Calculated properties

Within rev-vdW-DF2 on r²SCAN+rVV10 geometries, one Ga adatom on free-standing monolayer 1H-MoS2 with a 21.8° pentagon-heptagon tilt boundary containing Mo-Mo bonds (remark: the same calculation in r2SCAN+rVV10 missed its lab check) is found to have a binding energy (at its deepest site, against the free atom, positive if bound) of 2.71 eV, an energy relative to the free atom (at the transition state for passing through) of -2.13 eV, an energy relative to an adatom on the pristine sheet (at its deepest site) of -1.40 eV and an energy relative to an adatom on the pristine sheet (at the transition state for passing through) of -0.82 eV.
Fe single atom on a free-standing 1H-TaS2 monolayer with a single O-for-S substitution in the top S layer was studied in rev-vdW-DF2 (remark: the same calculation in r2SCAN+rVV10 missed its lab check), where its binding energy (at its deepest site, against the free atom, positive if bound) equals 4.57 eV, its energy relative to bulk Fe (at its deepest site) equals 0.47 eV and its energy relative to an adatom on the pristine sheet (at its deepest site) equals -0.24 eV.
Within HSE06+rVV10 on r²SCAN+rVV10 geometries, isolated Re atom on a suspended pristine 1T-HfS2 monolayer (remark: the same calculation in r2SCAN+rVV10 missed its lab check; may not be converged; a second code binds it more weakly) is found to have a binding energy (at its deepest site, against the free atom, positive if bound) of 3.56 eV and an energy relative to the free atom (at the transition state for passing through) of -1.60 eV.
Within RPBE on r²SCAN+rVV10 geometries, lone titanium adatom on suspended monolayer 1H-MoS2 with one Mo and three of its coordinating S atoms missing, cut from the upper surface (remark: the same calculation in r2SCAN+rVV10 missed its lab check) is found to have a binding energy (at its deepest site, against the free atom, positive if bound) of 6.70 eV and an energy relative to an adatom on the pristine sheet (at its deepest site) of -4.62 eV.
single Ti atom on unsupported 1H-phase WSe2 monolayer with a pore left by removing one W and its full shell of six Se was studied in RPBE on r²SCAN+rVV10 geometries (remark: the same calculation in r2SCAN+rVV10 missed its lab check; includes a lasting relaxation of the sheet; the empty opening is metastable), where its binding energy (at its deepest site, against the free atom, positive if bound) equals 6.75 eV and its energy relative to an adatom on the pristine sheet (at its deepest site) equals -5.57 eV.
Within r²SCAN+rVV10, Rh adatom on freestanding 1H-MoS2 (monolayer) with a triple S-column vacancy around one ring (remark: this method missed its lab check) is found to have a binding energy (at its deepest site, against the free atom, positive if bound) of 5.58 eV, an energy relative to the free atom (at the transition state for passing through) of -4.62 eV, an energy relative to bulk Rh (at its deepest site) of 0.21 eV, an energy relative to bulk Rh (at the transition state for passing through) of 1.17 eV, an energy relative to an adatom on the pristine sheet (at its deepest site) of -2.60 eV and an energy relative to an adatom on the pristine sheet (at the transition state for passing through) of -1.63 eV.
Within r²SCAN, interstitial H paired with Cl substituting for Cu in Cu (space group Fm-3m) (supercell size: 108 sites) (remark: not checked against measurements) is found to have a binding energy (of the most stable configuration found, positive if they attract) of 0.099 eV.
Within r²SCAN+rVV10, one Ni atom on free-standing single-layer h-BN from which one hexagonal ring of six atoms is removed (remark: this method missed its lab check) is found to have a binding energy (at its deepest site, against the free atom, positive if bound) of 5.04 eV, an energy relative to bulk Ni (at its deepest site) of -0.19 eV and an energy relative to an adatom on the pristine sheet (at its deepest site) of -4.38 eV.
Interstitial H paired with Ti substituting for Al in CuAl2 (space group I4/mcm) (θ phase structure, 96-site supercell, 1.87 Å apart, sharing 2 host neighbours, H beside 2 Al) was studied in PBEsol on rescaled r²SCAN geometries (remark: not checked against measurements; the interaction reaches far, so further shells and periodic images may matter), where its binding energy (positive if they attract) equals 0.146 eV.
Within rev-vdW-DF2 on r²SCAN+rVV10 geometries, K single atom on a free-standing 1H-MoS2 monolayer with a single O-for-S substitution in the top S layer (remark: the same calculation in r2SCAN+rVV10 missed its lab check) is found to have a binding energy (at its deepest site, against the free atom, positive if bound) of 2.07 eV, an energy relative to the free atom (at the transition state for passing through) of 7.89 eV, an energy relative to an adatom on the pristine sheet (at its deepest site) of -0.45 eV and an energy relative to an adatom on the pristine sheet (at the transition state for passing through) of 9.50 eV.
one Mg atom on free-standing monolayer h-BN with a single N vacancy was studied in HSE06+rVV10 on r²SCAN+rVV10 geometries (remark: the same calculation in r2SCAN+rVV10 missed its lab check), where its binding energy (at its deepest site, against the free atom, positive if bound) equals 0.65 eV, its energy relative to the free atom (at the transition state for passing through) equals 2.70 eV, its energy relative to an adatom on the pristine sheet (at its deepest site) equals -0.49 eV and its energy relative to an adatom on the pristine sheet (at the transition state for passing through) equals 2.86 eV.
Within RPBE on r²SCAN+rVV10 geometries, single molybdenum atom on free-standing graphene with a four-atom vacancy centred on one C with its three neighbours, its 6 edge atoms each bonded to one H (remark: the same calculation in r2SCAN+rVV10 missed its lab check; a lower state that displaces an atom of the sheet isn't counted) is found to have a binding energy (at its deepest site, against the free atom, positive if bound) of 1.17 eV and an energy relative to an adatom on the pristine sheet (at its deepest site) of -1.35 eV.
Within rev-vdW-DF2 on r²SCAN+rVV10 geometries, one Re atom on free-standing pristine monolayer 1T-TiS2 (remark: the same calculation in r2SCAN+rVV10 missed its lab check; a second code binds it more weakly) is found to have a binding energy (at its deepest site, against the free atom, positive if bound) of 6.25 eV and an energy relative to the free atom (at the transition state for passing through) of -4.56 eV.
one Sc atom on free-standing monolayer 1H-NbS2 with one S vacancy in the upper face was studied in r²SCAN+rVV10 on rev-vdW-DF2 geometries (remark: this method missed its lab check; noisy, as this method makes the sheet falsely magnetic; a site away from the opening is lower), where its binding energy (at its deepest site, against the free atom, positive if bound) equals 6.34 eV and its energy relative to an adatom on the pristine sheet (at its deepest site) equals 0.35 eV.
one Na atom on free-standing graphene with a divacancy whose 4 rim atoms are replaced by N was studied in rev-vdW-DF2 on r²SCAN+rVV10 geometries (remark: the same calculation in r2SCAN+rVV10 missed its lab check), where its binding energy (at its deepest site, against the free atom, positive if bound) equals 3.29 eV, its energy relative to the free atom (at the transition state for passing through) equals -2.28 eV, its energy relative to an adatom on the pristine sheet (at its deepest site) equals -2.58 eV and its energy relative to an adatom on the pristine sheet (at the transition state for passing through) equals -1.57 eV.
Within r²SCAN+rVV10, Pt adatom on free-standing 1L 1H-MoS2 with one V_Mo point defect (remark: this method missed its lab check) is found to have a binding energy (at its deepest site, against the free atom, positive if bound) of 8.67 eV, an energy relative to the free atom (at the transition state for passing through) of -7.82 eV, an energy relative to bulk Pt (at its deepest site) of -2.56 eV, an energy relative to bulk Pt (at the transition state for passing through) of -1.71 eV, an energy relative to an adatom on the pristine sheet (at its deepest site) of -5.56 eV and an energy relative to an adatom on the pristine sheet (at the transition state for passing through) of -4.71 eV.
Within RPBE on r²SCAN+rVV10 geometries, Ag adatom on free-standing 1L 1H-MoS2 with one V_Mo point defect (remark: the same calculation in r2SCAN+rVV10 missed its lab check) is found to have a binding energy (at its deepest site, against the free atom, positive if bound) of 2.17 eV, an energy relative to the free atom (at the transition state for passing through) of -2.14 eV, an energy relative to an adatom on the pristine sheet (at its deepest site) of -2.01 eV and an energy relative to an adatom on the pristine sheet (at the transition state for passing through) of -1.98 eV.
Within rev-vdW-DF2 on r²SCAN+rVV10 geometries, lone tin atom on a free-standing one-layer 1T-TiS2 membrane with two S vacancies, one in each face and as near each other as possible (remark: the same calculation in r2SCAN+rVV10 missed its lab check; includes a lasting relaxation of the sheet; the empty opening is metastable) is found to have a binding energy (at its deepest site, against the free atom, positive if bound) of 3.35 eV, an energy relative to the free atom (at the transition state for passing through) of -1.76 eV, an energy relative to an adatom on the pristine sheet (at its deepest site) of 0.17 eV and an energy relative to an adatom on the pristine sheet (at the transition state for passing through) of 1.76 eV.
Within rev-vdW-DF2 on r²SCAN+rVV10 geometries, one Cs adatom on free-standing monolayer 1H-MoS2 with a 21.8° pentagon-heptagon tilt boundary containing Mo-Mo bonds (remark: the same calculation in r2SCAN+rVV10 missed its lab check) is found to have a binding energy (at its deepest site, against the free atom, positive if bound) of 3.23 eV, an energy relative to the free atom (at the transition state for passing through) of 4.92 eV, an energy relative to an adatom on the pristine sheet (at its deepest site) of -1.39 eV and an energy relative to an adatom on the pristine sheet (at the transition state for passing through) of 6.76 eV.
Fe adatom on free-standing 1L 1H-MoSe2 with one V_Mo point defect was studied in r²SCAN+rVV10 (remark: this method missed its lab check), where its binding energy (at its deepest site, against the free atom, positive if bound) equals 8.09 eV, its energy relative to bulk Fe (at its deepest site) equals -3.21 eV and its energy relative to an adatom on the pristine sheet (at its deepest site) equals -6.42 eV.
Within HSE06+rVV10 on r²SCAN+rVV10 geometries, isolated Na atom on a suspended pristine 1T-PtSe2 monolayer (remark: the same calculation in r2SCAN+rVV10 missed its lab check) is found to have a binding energy (at its deepest site, against the free atom, positive if bound) of 1.61 eV and an energy relative to the free atom (at the transition state for passing through) of 2.71 eV.
The Mn_Al–F_Al pair (with F off-center) in Al (space group Fm-3m) (cell with 108 lattice sites, actual separation 3.51 Å, nominal site separation 4.88 Å, 2 bridging host atoms, F 3-fold coordinated to Al) was studied in RPBE on rescaled r²SCAN geometries (remark: the same calculation in r2SCAN missed its lab check on indium's pairs in Cu and Ag; takes r2SCAN's k-mesh correction, which is too large for this functional; may include binding to the vacancy beside F; may not be converged with the k-mesh), where its binding energy (positive if they attract) equals 0.074 eV.
Al (single atom) / free-standing pristine 1L 1H-NbS2 was studied in rev-vdW-DF2 (remark: the same calculation in r2SCAN+rVV10 missed its lab check), where its binding energy (at its deepest site, against the free atom, positive if bound) equals 3.83 eV, its energy relative to the free atom (at the transition state for passing through) equals -0.90 eV, its energy relative to bulk Al (at its deepest site) equals -0.48 eV and its energy relative to bulk Al (at the transition state for passing through) equals 2.44 eV.
one Al atom on free-standing monolayer 1H-MoS2 with two neighbouring S vacancies in the upper face was studied in rev-vdW-DF2 on r²SCAN+rVV10 geometries (remark: the same calculation in r2SCAN+rVV10 missed its lab check), where its binding energy (at its deepest site, against the free atom, positive if bound) equals 2.68 eV, its energy relative to the free atom (at the transition state for passing through) equals 0.20 eV, its energy relative to an adatom on the pristine sheet (at its deepest site) equals -1.18 eV and its energy relative to an adatom on the pristine sheet (at the transition state for passing through) equals 1.69 eV.